With PBEsol (partly with r²SCAN force constants) + Boltzmann transport (3- and 4-phonon and isotope scattering), we obtain for wurtzite InN [P63mc] (300 K, relaxation-time approximation) (remark: the host's gap nearly or wholly closes in this functional) a phonon mean free path (MFP) at which cumulative κ reaches 10% of the total of 52 nm, a phonon mean free path (MFP) at which cumulative κ reaches 50% of the total of 300 nm and a phonon mean free path (MFP) at which cumulative κ reaches 90% of the total of 3400 nm.
Calculations on wurtzite BeO [P6$_3$mc] (300 K, relaxation-time approximation) with HSE06 (partly with r²SCAN force constants) + Boltzmann transport (3- and 4-phonon and isotope scattering) yield a phonon mean free path (MFP) at which cumulative κ reaches 10% of the total of 56 nm, a phonon mean free path (MFP) at which cumulative κ reaches 50% of the total of 92 nm and a phonon mean free path (MFP) at which cumulative κ reaches 90% of the total of 1000 nm.
Calculations on zinc-blende CdTe (300 K, relaxation-time approximation) with PBEsol (partly with r²SCAN force constants) + Boltzmann transport (3- and 4-phonon and isotope scattering) yield a phonon mean free path (MFP) at which cumulative κ reaches 10% of the total of 8.1 nm, a phonon mean free path (MFP) at which cumulative κ reaches 50% of the total of 180 nm and a phonon mean free path (MFP) at which cumulative κ reaches 90% of the total of 1500 nm.
Calculations on B3 AlP (300 K, relaxation-time approximation) with HSE06 (partly with r²SCAN force constants) + Boltzmann transport (3- and 4-phonon and isotope scattering) yield a phonon mean free path (MFP) at which cumulative κ reaches 10% of the total of 45 nm, a phonon mean free path (MFP) at which cumulative κ reaches 50% of the total of 210 nm and a phonon mean free path (MFP) at which cumulative κ reaches 90% of the total of 2300 nm.
Calculations on zinc-blende GeSi (ordered model, 300 K, relaxation-time approximation) with r²SCAN + Boltzmann transport (3- and 4-phonon and isotope scattering) (remark: the real, disordered material conducts heat much less well) yield a phonon mean free path (MFP) at which cumulative κ reaches 10% of the total of 75 nm, a phonon mean free path (MFP) at which cumulative κ reaches 50% of the total of 760 nm and a phonon mean free path (MFP) at which cumulative κ reaches 90% of the total of 4600 nm.
Calculations on cubic In$_2$O$_3$ (300 K, relaxation-time approximation) with PBEsol (partly with r²SCAN force constants) + Boltzmann transport (3- and 4-phonon and isotope scattering) yield a phonon mean free path (MFP) at which cumulative κ reaches 10% of the total of 7.9 nm, a phonon mean free path (MFP) at which cumulative κ reaches 50% of the total of 130 nm and a phonon mean free path (MFP) at which cumulative κ reaches 90% of the total of 600 nm.
Calculations on zinc-blende InP (300 K, relaxation-time approximation) with r²SCAN + Boltzmann transport (3- and 4-phonon and isotope scattering) yield a phonon mean free path (MFP) at which cumulative κ reaches 10% of the total of 65 nm, a phonon mean free path (MFP) at which cumulative κ reaches 50% of the total of 640 nm and a phonon mean free path (MFP) at which cumulative κ reaches 90% of the total of 5000 nm.